First-principles data

Within PBE0-D3(BJ)//ωB97X-D3(BJ), gaseous RhCp(CO)2 (name: dicarbonyl(cyclopentadienyl)rhodium) (remark: not checked against measurements) is found to have a vertical ionization energy of 7.61 eV, an adiabatic ionization energy of 7.38 eV, an adiabatic electron affinity of 0.56 eV and an anion vertical detachment energy of 1.38 eV. An O atom (bonded to 1 In, 1 Ga and 1 Zn; 3.79 Å from the defect) at interstitial H (charge -1; as H on metal; nearest metals In at 1.8 Å, In at 2.9 Å, Zn at 3.3 Å, In at 3.4 Å and Zn at 3.5 Å) in reduced-density amorphous InGaZnO4 (ρ = 5.24 g cm⁻³) was studied in LAK on r2SCAN geometries (remark: such values missed their lab check; a learned potential made the glass; usually not the lowest form at this charge), where its quadrupole coupling C_Q of ¹⁷O equals 5.44 MHz. Within r2SCAN ΔSCF on r2SCAN+rVV10 geometries, a C atom (in C8H10O2Ru; bonded to 2 H, C and Ru; one of 2 alike) of the adsorbed product of the step Ru(dmbd)(CO)3 → Ru(dmbd)(CO)2* + CO (dmbd = 2,3-dimethylbutadiene) on hydroxylated α-Al2O3(0001), with 15.3 bridging OH per nm² (coverage 0.73 per nm²) (remark: not checked against measurements; the product may have lower forms) is found to have a core-level C 1s binding-energy shift (relative to C bonded to 2 H, C and Ru in gaseous Ru(dmbd)(CO)3) of -1.41 eV, an initial-state part of the C 1s shift (relative to C bonded to 2 H, C and Ru in gaseous Ru(dmbd)(CO)3) of -0.62 eV and a final-state (screening) part of the C 1s shift (relative to C bonded to 2 H, C and Ru in gaseous Ru(dmbd)(CO)3) of -0.79 eV. Within LDA on r2SCAN+rVV10 geometries, a free-standing ZrO2 slab (parent phase: polar orthorhombic Pca21, orientation: (001), cation layers: 6) (polar axis [001], coverage of 1 H2O per 27 Å² on each face, with 1 H⁺ per 27 Å² shifted from the positive face to the negative face) (remark: not checked against measurements) is found to have a surface energy (mean of both faces, relative to the crystal and free H2O at 0 K) of 0.62 J/m2, an energy relative to the bulk monoclinic (P21/c) phase and free H2O at 0 K of 211.0 meV per cation and an energy of the crystal that it was cut from relative to the bulk monoclinic (P21/c) phase of 40.1 meV per cation. Within DD-r2SCAN, a Mn substitutional on Ga in hexagonal gallium(III) nitride (ground-state structure at each charge state q) (remark: not checked against measurements) is found to have a relaxation volume (charge +1, Fermi level at the valence band top) of 0.0 Å³, a relaxation volume (charge +1, Fermi level at the conduction band bottom) of 6.0 Å³, a slope of the formation energy with tensile biaxial strain in the (001) plane (charge +1, Fermi level at the valence band top) of -63 meV/%, a slope of the formation energy with tensile strain under uniaxial stress along [100] (charge +1, Fermi level at the valence band top, minimum over orientations) of -38 meV/% and a slope of the formation energy with tensile strain under uniaxial stress along [100] (charge +1, Fermi level at the valence band top, maximum over orientations) of 13 meV/%. Within HSE06 on r2SCAN+rVV10 geometries, vacancy-compensated Be-substituted B1-Al0.75Sc0.25N (dopant cation fraction 12.5%, 4.17% of N sites empty) (zero stress, one Al30Sc12Be6N46 special quasirandom structure (SQS)) (remark: the same calculation in r2SCAN+rVV10 missed its lab check) is found to have an energy relative to the wurtzite phase of 129.6 meV per formula unit. Within LAK on r2SCAN geometries, an O atom (neighbours Ga at 1.79 Å (which has 3 O), In at 2.08 Å (6 O), In at 2.15 Å (5 O); 2.95 Å from the defect) at an O vacancy (charge +1; the missing O was bonded to 1 In and 2 Ga; nearest metals In at 1.5 Å, Ga at 1.8 Å, Ga at 3.5 Å, Ga at 3.5 Å and In at 3.5 Å) in amorphous In-Ga oxide (In:Ga = 1:1) (remark: not checked against measurements; a learned potential made the glass; this form is never the stable one in HSE06) is found to have an isotropic ¹⁷O hyperfine coupling of -23.3 MHz, a principal ¹⁷O hyperfine value (smallest in size) of -11.8 MHz, a principal ¹⁷O hyperfine value (middle in size) of -12.5 MHz and a principal ¹⁷O hyperfine value (largest in size) of -45.6 MHz. A Si atom (bonded to 3 Si at 2.36 to 2.44 Å and 1 Ge at 2.66 Å; 2.2 Å from the defect's centre; 2.3 Å into the Si0.75Ge0.25 from the interface) at a Ge vacancy (charge 0; 0.5 Å into the Si0.75Ge0.25 from the interface) in a stack of SiO2 on the (001) surface of Si0.75Ge0.25 constrained in plane to the silicon lattice was studied in HSE06 ΔSCF (remark: atoms' shifts narrowly missed their lab check; one small model of the interface; the alloy is an ordered stand-in; atoms move off their sites; the frozen core made Si's shifts 12% too large in test molecules), where its core-level Si 2p binding-energy shift (relative to the mean line inside the Si0.75Ge0.25 without the defect) equals 0.19 eV. the isolated neutral Si–Zr diatomic system (pair energy minus the sum of the isolated-atom energies, lowest state found) was studied in scalar-relativistic MP2 (remark: not checked against measurements), where its interaction energy (2 Å apart) equals -1.595 eV and its interaction energy (2.2 Å apart) equals -3.059 eV. Within rev-vdW-DF2, loss of a C atom from CC(CF3)O* to the Rh(111) surface, leaving CF3CO* + C* (remark: this method missed its lab check) is found to have an activation barrier from the adsorbed reactant of 0.69 eV. Within r2SCAN+rVV10, the reaction Si-OH + HCl → Si-Cl + H2O of one molecule with one Si-OH bond in amorphous SiO2 with one OH group to six Si (modelled as Si36O75H6) (at one 1.61 Å bond picked for a low transition state, with the attacked Si bonded to 4 O, and the leaving O to 1 H and 1 Si at an angle of 125° to the bond) (remark: the glass is a bond-switching model; the highest of 2 saddles) is found to have a computed gap of the cell at Γ (at the transition state) of 4.66 eV. one Mo atom on free-standing pristine monolayer 1H-WSe2, at 4% biaxial tension (at the transition state for passing through) was studied in r2SCAN+rVV10, where its deformation energy of the sheet equals 3.84 eV. A Hf atom (bonded to 6 O at 1.99 to 2.24 Å and 1 Cl at 2.90 Å; bonded to the added Cl; 3.0 Å into the amorphous HfO2 from the electrode's outer plane) at Cl on N's site (in the electrode's outer plane) in a stack of TiN(001)/a-HfO2/TiN(001) stack with 5.2 extra O atoms per nm² was studied in r2SCAN ΔSCF (remark: atoms' shifts narrowly missed their lab check; one small model of the interface; the stack has a lower, rebuilt form; includes a wider rearrangement of the stack; atoms move off their sites; the shift's zero is unsure by a few tenths of an eV; the frozen core made Hf's shifts 21% too large in test molecules), where its core-level Hf 4f binding-energy shift (relative to the mean line 3 to 5.5 Å from the metal in the amorphous HfO2 without the defect) equals 0.34 eV. Within r2SCAN+rVV10, a Ru atom (bonded to 7 C) of intact adsorbed tricarbonyl(2,3-dimethylbutadiene)ruthenium on TiN(100) (clean surface) (areal coverage of 0.86 per square nanometer) is found to have a shortest bond length Ru-C of 1.88 Å, a longest bond length Ru-C of 2.24 Å and a height above the adsorbate-free surface's top heavy atom of 3.2 Å. An inhibitor layer of methanethiol (bound by MeSH → CH3S* + ½ H2) on bare copper(111) (surface cell area 1.48 nm²) was studied in r2SCAN+rVV10 (remark: this method missed its lab check on layers' densities and losses), where its saturation coverage (until sites run out or further molecules gain over 0.9 eV less than the first) equals 6.1 molecules per nm². the gas-phase reaction MoOF4 + Si(NH2)4 → Mo(OSi(NH2)3)(NH2)F4 (second reactant: a molecular model of an amino group; surface modeled: silicon nitride) was studied in PBE0-D3(BJ)//ωB97X-D3(BJ) (remark: not checked against measurements), where its reaction enthalpy at 298 K equals -40.7 kJ/mol. Within r2SCAN+rVV10, perovskite KNbO3 ((001) film at -1% biaxial strain, space group Cm, pseudocubic axes a ≤ b) (remark: not checked against measurements; functionals give different space groups) is found to have a lattice constant a of 3.967 Å, a lattice constant b of 3.967 Å, a lattice constant c of 4.066 Å, a volume per formula unit of 63.98 Å³, a mean bond angle at the anions that join octahedra of 171.9 degrees and a largest deviation of a cell angle from 90° of 0.1 degrees. Within DFT (LDA), Sr/Zr co-substituted wurtzite GaN with cation-site fractions of 12.5% Sr and 12.5% Zr (zero stress, one Ga36Sr6Zr6N48 special quasirandom structure (SQS)) (remark: not checked against measurements) is found to have a lattice constant a of 3.305 Å and a lattice constant c of 5.269 Å. Within ωB97X-D3(BJ), gaseous OsO3F⁺ (singlet, cation of: fluorotrioxoosmium) is found to have a zero-point energy of 0.355 eV, a lowest harmonic wavenumber of 252 cm-1 and a highest harmonic wavenumber of 1143 cm-1. Within PBE0-D3(BJ), the gas-phase reaction Ru(allyl)2(cod) → Ru(allyl)(cod) + allyl (cod: 1,5-cyclooctadiene) (remark: not checked against measurements) is found to have a bond dissociation enthalpy at 298 K of 229.1 kJ/mol and a reaction entropy at 298 K and 1 bar of 231 J/(mol K). The band of the skeletal bend at CH bonded to two C and Ru (mixed with the antisymmetric Ru-C stretch of CH bonded to two C and Ru; the lower in wavenumber of 2 such; 2 modes per cell) at the reacting site after the step O-H* + RuCp2 → O-Ru(C5H5)* + CpH on α-cristobalite SiO2(101) with 4.9 single silanols per nm² (1.6 nm² cell) was studied in rev-vdW-DF2 (remark: not checked against measurements; the product may have lower forms), where its infrared intensity (per cell, field normal to the surface) equals 2.0 km/mol. Within binary-encounter-Bethe (BEB) theory on Hartree-Fock orbitals with an ωB97M-V threshold, gaseous SiI2 (name: diiodosilylene) (remark: not checked against measurements) is found to have a total electron-impact ionization cross section at 70 eV of 13.7 Å², a total electron-impact ionization cross section at 100 eV of 12.4 Å², a total electron-impact ionization cross section at 200 eV of 8.86 Å², a total electron-impact ionization cross section at 500 eV of 4.79 Å² and a total electron-impact ionization cross section at 1000 eV of 2.81 Å². CFCOH on Ru(0001) was studied in RPBE//rev-vdW-DF2 (remark: the same calculation in rev-vdW-DF2 missed its lab check on binding energies), where its harmonic free energy of adsorption at 10 Pa (200 °C) equals -2.16 eV, its harmonic free energy of adsorption at 10 Pa (300 °C) equals -1.87 eV and its harmonic free energy of adsorption at 10 Pa (400 °C) equals -1.59 eV. Within DFT-HSE06, a Si atom (bonded to 1 H at 1.50 Å, 1 O at 1.75 Å and 3 Si at 2.35 to 2.54 Å; bonded to the added H; 0.4 Å into the Si from the interface) at interstitial H (charge -1; 0.6 Å into the amorphous SiO2 from the interface) in a stack of Si(111)–SiO2 interface (remark: one small model of the interface) is found to have an intrinsic-atomic-orbital (IAO) charge of Si (ground state) of 0.54 e.